DFT results

According to DFT (r2SCAN), orthorhombic CaIrZn in No. 74 has an avg. Bader vol. (Ca) of 12.8 Å3, an avg. Bader vol. (Ir) of 25.1 Å3 and an avg. Bader vol. (Zn) of 15.6 Å3. At the r²SCAN+rVV10 level, orthorhombic Sr4BiSbO in No. 63 shows an avg. Bader vol. (Sr) of 20.5 Å3, an avg. Bader vol. (Bi) of 58.4 Å3, an avg. Bader vol. (Sb) of 57.0 Å3 and an avg. Bader vol. (O) of 17.5 Å3. According to DFT (r2SCAN), tetragonal BaCaMg2Ni in No. 123 has an avg. Bader vol. (Ba) of 35.5 Å3, an avg. Bader vol. (Ca) of 17.9 Å3, an avg. Bader vol. (Mg) of 17.4 Å3 and an avg. Bader vol. (Ni) of 56.2 Å3. At the DFT (r2SCAN) level, rhombohedral La3Ni8Rh in No. 166 shows an avg. Bader vol. (La) of 19.3 Å3, an avg. Bader vol. (Ni) of 13.5 Å3 and an avg. Bader vol. (Rh) of 18.8 Å3.